SevenNet-l3i5 (machine-learned potential) predicts that Hf3Zr3O2 in C2 (-2% biaxial strain in the (001) plane) has an E(ε) − E(0) of 8.563 meV/atom and a mean biaxial stress (tension positive) of -3.945 GPa.

MACE-MPA-0 (machine-learned potential) gives CdZnSn2O6 in R3 (+4.5% shear strain between [11-20] and [0001]) an E(ε) − E(0) of 1.414 meV/atom and a shearing stress (τ) of 0.795 GPa.

rigid-ion Morse (force field) predicts that rutile SnO2 in P42/mnm (+0.5% biaxial strain in the (001) plane) has an E(ε) − E(0) of 0.766 meV/atom and a mean biaxial stress (tension positive) of 2.022 GPa.

PET-OMat-S (machine-learned potential) gives Sb2FeGaO6 in R3 (-3% biaxial strain in (0001), no Poisson relaxation) an E(ε) − E(0) of 18.88 meV/atom and a mean biaxial stress (tension positive) of -8.084 GPa.

PBEsol gives NbAs in I4_1md (-2% (110) biaxial strain) an E(ε) − E(0) of 19.54 meV/atom and a mean biaxial stress (tension positive) of -9.173 GPa.

Tersoff (force field) predicts that SiGe in Cm (+1.5% [100] uniaxial strain) has an E(ε) − E(0) of 2.088 meV/atom and a uniaxial stress (+ tensile, − compressive) of 2.117 GPa.

PET-MAD-S 1.6+D3(BJ) (machine-learned potential) predicts that HfZrS4 in P2/m (+6.75% shear strain between [010] and [100]) has an E(ε) − E(0) of 2.481 meV/atom and a shearing stress (τ) of 0.487 GPa.

PET-OMat-S (machine-learned potential) predicts that HfWN2 in P-6 (-1.5% biaxial strain in the (0001) plane) has an E(ε) − E(0) of 9.977 meV/atom and a mean biaxial stress (tension positive) of -9.301 GPa.

PET-OMAD-S (machine-learned potential) predicts that ZrTi2N3 in Immm (-0.5% biaxial strain in the (001) plane) has an E(ε) − E(0) of 0.743 meV/atom and a mean biaxial stress (tension positive) of -2.402 GPa.

PBEsol gives cubic perovskite SrTiO3 (-1% [001] uniaxial strain) an E(ε) − E(0) of 1.222 meV/atom and a uniaxial stress (+ tensile, − compressive) of -3.165 GPa.

PET-OMAD-S (machine-learned potential) gives Hf2ZrNbO8 in Pmm2 (+1% uniaxial strain along [100]) an E(ε) − E(0) of 0.875 meV/atom and a uniaxial stress (+ tensile, − compressive) of 2.628 GPa.

PBE gives LaLuO3 in C2/m (-1.5% [010] uniaxial strain) an E(ε) − E(0) of 0.998 meV/atom and a uniaxial stress (+ tensile, − compressive) of -1.343 GPa.

vdW-DF-cx predicts that Mg4SeTe3 in P3m1 (+1.5% (0001) biaxial strain) has an E(ε) − E(0) of 2.702 meV/atom and a mean biaxial stress (tension positive) of 0.873 GPa.

PBEsol gives stishovite (SiO2) ([100], [001] shear strain component = +1.2%) an E(ε) − E(0) of 0.836 meV/atom and a shearing stress (τ) of 2.806 GPa.

MACE-MPA-0 (machine-learned potential) predicts that Pb2ZrTiO6 in Amm2 (+3% (001) biaxial strain) has an E(ε) − E(0) of 19.12 meV/atom and a mean biaxial stress (tension positive) of 6.868 GPa.

optB88-vdW gives trigonal Se (+1.6% (0001) biaxial strain) an E(ε) − E(0) of 0.867 meV/atom and a mean biaxial stress (tension positive) of 0.393 GPa.

WC predicts that a 2D sheet of NiO2 (biaxial in-plane strain ε = +1.5%) has an E(ε) − E(0) of 5.851 meV/atom and an avg. in-plane σ_2D (tension > 0) of 2.737 N/m.

WC predicts that Pb2SSe in P4/mmm (+3% uniaxial strain along [001]) has an E(ε) − E(0) of 9.658 meV/atom and a uniaxial stress (+ tensile, − compressive) of 3.528 GPa.

RPBE predicts that Li2PdO2 in Immm (+1% biaxial strain in the (100) plane) has an E(ε) − E(0) of 0.968 meV/atom and a mean biaxial stress (tension positive) of 1.388 GPa.

PBEsol predicts that Cd2Zn2S3Se in P3m1 (+1% (0001) biaxial strain) has an E(ε) − E(0) of 1.526 meV/atom and a mean biaxial stress (tension positive) of 1.070 GPa.

rigid-ion Morse (force field) gives MgZnSn2O6 in R3 (+2.4% biaxial strain in (0001), no Poisson relaxation) an E(ε) − E(0) of 15.41 meV/atom and a mean biaxial stress (tension positive) of 8.553 GPa.

CHGNet 0.3.0 (machine-learned potential) predicts that Ba3Au2 in R-3 (-1% biaxial strain in the (0001) plane) has an E(ε) − E(0) of 0.639 meV/atom and a mean biaxial stress (tension positive) of -0.269 GPa.

PET-MAD-S 1.6+D3(BJ) (machine-learned potential) predicts that In2PAs in I-42d (+2.4% (100) biaxial strain) has an E(ε) − E(0) of 6.846 meV/atom and a mean biaxial stress (tension positive) of 1.710 GPa.

MACE-MPA-0 (machine-learned potential) gives willemite-II Si3N4 in I-43d (+2.4% [111] uniaxial strain) an E(ε) − E(0) of 8.438 meV/atom and a uniaxial stress (+ tensile, − compressive) of 11.39 GPa.